Calculated properties

Calculations on cubic CaRh$_4$Bi$_{12}$ (Im$\bar{3}$, No. 204) with r2SCAN+rVV10 yield a R(450 nm) of 60 %, a R(550 nm) of 62 %, a R(633 nm) of 61 % and a R(650 nm) of 61 %.

Calculations on Na2YCuF8 (P-1) with r2SCAN yield a zz component of the Na electric-field-gradient tensor in its principal axis system of -0.66 ×10²¹ V/m², an asymmetry parameter of the electric field gradient at Na of 0.43, a magnitude of e²qQ/h at the Na site of 1.65 MHz, a highest pure quadrupole resonance frequency of sodium of 0.849 MHz, a zz component of the Y electric-field-gradient tensor in its principal axis system of 13.1 ×10²¹ V/m² and an asymmetry parameter of the electric field gradient at Y of 0.40.

Calculations on C11H14O4 (P21) with r2SCAN+rVV10 yield a shortest H–O distance of 0.98 Å, a shortest C–H distance of 1.08 Å, a d$_{NN}$(C–C) of 1.39 Å and a shortest C–O distance of 1.41 Å.

With r2SCAN, we obtain for Al2PtPdSr (P4/nmm) an optical absorption per unit volume of a small spherical particle in water between 400 and 700 nm of 33 μm²/μm³ and an optical absorption per unit volume of a small spherical particle in water between 700 and 1350 nm of 4.7 μm²/μm³.

Calculations on La2CuRhO6 (R-3) with r2SCAN shifted to the HSE06 gap yield a n$_∞$ of 3.99, an electronic part of the relative permittivity (ε$_{el}$) of 15.9, a n(589 nm) of 0.50, an optical anisotropy Δn in the long-wavelength limit of 0.144, a birefringence value (Δn) at λ = 589 nm of 0.103 and a direct-transition absorption onset at α = 1 × 10⁴ cm⁻¹ of 1.08 eV.

With r2SCAN, we obtain for monoclinic Li$_2$YbGeO$_2$S$_2$ (C2, No. 5) an electron occupation of the 5d subshell per ytterbium atom of 1.0, an occupied Yb 5d band center relative to the valence band maximum of -5.66 eV, an electron occupation of the 4f subshell per ytterbium atom of 13.9, an occupied Yb 4f band center relative to the valence band maximum of -0.07 eV, an electron occupation of the 4s subshell per germanium atom of 0.8 and an occupied Ge 4s band center relative to the valence band maximum of -11.05 eV.

Calculations on Ba2Zn4Ga3Si (P-4m2) with r2SCAN yield an average net Bader charge per Ba atom of 1.21 e, an average net Bader charge per Zn atom of -0.18 e, an average net Bader charge per Ga atom of -0.38 e and an average net Bader charge per Si atom of -0.58 e.

With r2SCAN+rVV10, we obtain for BaSrCl4 (R-3m) an effective mass of electrons of 0.95 mₑ.

With r2SCAN, we obtain for monoclinic Ag$_6$InGa$_5$ (C2/m, No. 12) a zz component of the In electric-field-gradient tensor in its principal axis system of -9.37 ×10²¹ V/m², an asymmetry parameter of the electric field gradient at In of 0.40, a magnitude of e²qQ/h at the In site of 175 MHz and a highest pure quadrupole resonance frequency of indium of 28.8 MHz.

With r2SCAN+rVV10, we obtain for tetragonal Ba$_2$MgAu$_3$Bi$_4$ (P$\bar{4}$m2, No. 115) an average net Bader charge per Ba atom of 1.33 e, an average net Bader charge per Mg atom of 1.51 e, an average net Bader charge per Au atom of -0.82 e and an average net Bader charge per Bi atom of -0.43 e.

With r2SCAN, we obtain for hexagonal Ti$_4$C$_2$SbTe (P$\bar{6}$m2, No. 187) an optical absorption per unit volume of a small spherical particle in water between 400 and 700 nm of 17 μm²/μm³ and an optical absorption per unit volume of a small spherical particle in water between 700 and 1350 nm of 5.5 μm²/μm³.

Calculations on tetragonal MgPd$_2$Au (P4/mmm, No. 123) with r2SCAN yield a formation energy of -0.54 eV/atom.

Calculations on orthorhombic VMn$_2$Pd$_5$ (Pbam, No. 55) with r2SCAN yield a formation energy of -0.40 eV/atom.

Calculations on tetragonal YCo$_2$SiP (I4mm, No. 107) with HSE06 yield a calculated bandgap energy of 0.00 eV.

With r2SCAN+rVV10, we obtain for triclinic SrCa$_3$Ni (P$\bar{1}$, No. 2) a calculated bandgap energy of 0.00 eV.

With r2SCAN+U shifted to the HSE06 gap, we obtain for AcCrMoO6 (P312) a n$_∞$ of 2.21, an electronic part of the relative permittivity (ε$_{el}$) of 4.88, a n(589 nm) of 2.33, an optical anisotropy Δn in the long-wavelength limit of 0.098, a birefringence value (Δn) at λ = 589 nm of 0.139 and an Abbe number of 10.

With HSE06, we obtain for rhombohedral Sc$_2$GaVO$_6$ (R3, No. 146) a maximum absolute site-projected moment within V spheres of 1.52 μ_B.

With r2SCAN, we obtain for orthorhombic Ca$_2$BiO$_4$ (Pbam, No. 55) an electron occupation of the 6s subshell per bismuth atom of 1.4, a DOS-weighted average of E − E$_F$ over occupied Bi 6s states of -9.35 eV, an electron occupation of the 6p subshell per bismuth atom of 1.2, a DOS-weighted average of E − E$_F$ over occupied Bi 6p states of -5.11 eV, an electron occupation of the 2p subshell per oxygen atom of 5.2 and a DOS-weighted average of E − E$_F$ over occupied O 2p states of -3.36 eV.

Calculations on monoclinic AgAuF$_4$ (C2/c, No. 15) with r2SCAN+rVV10 yield an average Bader volume per Ag atom of 17.9 Å³, an average Bader volume per Au atom of 16.1 Å³ and an average Bader volume per F atom of 11.8 Å³.

Calculations on tetragonal Ba$_2$Ag$_4$Au$_3$In (P$\bar{4}$m2, No. 115) with r2SCAN yield a ρ × λ (worst axis) of 21.5 ×10⁻¹⁶ Ω m².

With r2SCAN, we obtain for BaIrAl9 (P63/mmc) a Ba 5d projected DOS at the Fermi level (states/eV per Ba atom) of 0.37, an Ir 5d projected DOS at the Fermi level (states/eV per Ir atom) of 0.18 and an Al 3p projected DOS at the Fermi level (states/eV per Al atom) of 0.27.

With r2SCAN, we obtain for hexagonal Cu$_3$Si (P6$_3$/mmc, No. 194) a zz component of the Cu electric-field-gradient tensor in its principal axis system of -1.18 ×10²¹ V/m², an asymmetry parameter of the electric field gradient at Cu of 0.12, a magnitude of e²qQ/h at the Cu site of 6.28 MHz, a highest pure quadrupole resonance frequency of copper of 3.15 MHz, a zz component of the Si electric-field-gradient tensor in its principal axis system of -0.15 ×10²¹ V/m² and an asymmetry parameter of the electric field gradient at Si of 0.00.

Calculations on hexagonal HfCu$_2$Zn$_3$ (P6/mmm, No. 191) with r2SCAN yield a formation energy of -0.18 eV/atom.

With r2SCAN, we obtain for Sc2Co2Ge (C2/c) a bulk modulus of 116 GPa.